Simulation summary

Crystal & Space group & Theory & Energy of formation [eV per atom] & experiment \\
\hline
C12H8FeN4S2 & C2/c & r²SCAN+rVV10 & 0.03 & - \\
In3IBr2 & I4/mmm & r²SCAN+rVV10 & -0.59 & - \\
CsAgPb$_{2}$Cl$_{7}$ & I$\bar{4}$m2 & r²SCAN+rVV10 & -1.33 & - \\
CuZnIrO4 & Imma & r²SCAN+U & -1.09 & - \\
Mn2UPuO8 & Cmmm & r²SCAN+U & -2.74 & - \\
Ga$_{5}$P$_{3}$Te$_{2}$S & Pmm2 & r²SCAN & -0.49 & - \\
CaLaPd$_{2}$Ge$_{4}$ & Amm2 & r²SCAN & -0.75 & - \\
Gd$_{2}$MgO$_{2}$Se$_{2}$ & P4$_{2}$/nmc & r²SCAN & -2.78 & - \\
La4Pt3Te & P63/mmc & r²SCAN & -1.40 & - \\
V6IrGa & Amm2 & r²SCAN & -0.34 & - \\
Ti$_{5}$AuAl$_{2}$ & I4/mmm & r²SCAN & -0.35 & - \\
dipalladium silicide (Pd$_{2}$Si) & P$\bar{6}$2m & r²SCAN & -0.68 & formation enthalpy -240 kJ/mol (298 K) \\
CaUBr6 & C2/c & r²SCAN+rVV10 & -1.85 & - \\
Zr$_{5}$TiN$_{6}$ & C2/m & r²SCAN & -1.91 & - \\
Y$_{4}$TiRh$_{5}$ & P4/mmm & r²SCAN & -0.82 & - \\
Fe$_{5}$CoGe$_{6}$ & P2/m & r²SCAN & 0.01 & - \\